Calculated properties

Formula, Space group, Theory, Remark, Excess enthalpy over a mechanical mixture of P21 AgInTe2 and P21 AgInSe2 [meV per atom]
Ag4In4Te7Se, #1, LDA, doubtful: it includes the strain energy of another functional's geometry, 2.391